Simulation summary

ωB97M-V//PBE0-D3(BJ) predicts that the gas-phase reaction TiCl3(OiPr) → TiHCl3 + Me2CO (remark: not checked against measurements; the saddle lies below the separated products; a structure keeps a stray imaginary mode) has an activation enthalpy at 298 K (one step) of 195.4 kJ/mol, a Gibbs energy of activation at 298 K and 1 bar (one step) of 194 kJ/mol, a Gibbs energy of activation at 500 K and 1 bar (one step) of 194 kJ/mol and a Gibbs energy of activation at 700 K and 1 bar (one step) of 194 kJ/mol.
transition-state theory on r2SCAN+rVV10 predicts that the reaction O-InMe2* + NH2 → O-InMe(CH2)* + NH3 (hydrogen abstraction by a radical; following O-H* + InMe3 → O-InMe2* + CH4; the grafted In is bonded to one O and one OH of the surface) on α-cristobalite SiO2(101) with 4.9 single silanols per nm² (1.63 nm² cell) (remark: not checked against measurements; depends by tenths of an eV on whether the radical is hydrogen-bonded; depends on whether the radical takes a hydrogen bond) has a log10 of the rate of crossing the barrier in s⁻¹ (from the gas at 1 Torr, per free site, 100 °C) of 1.3, a log10 of the rate of crossing the barrier in s⁻¹ (from the gas at 1 Torr, per free site, 200 °C) of 1.7, a log10 of the rate of crossing the barrier in s⁻¹ (from the gas at 1 Torr, per free site, 300 °C) of 2.0, a log10 of the rate of crossing the barrier in s⁻¹ (from the gas at 1 Torr, per free site, 400 °C) of 2.2, a log10 of the rate constant of crossing the barrier in s⁻¹ (from the adsorbed state, 100 °C) of 7.7 and a log10 of the rate constant of crossing the barrier in s⁻¹ (from the adsorbed state, 200 °C) of 8.6.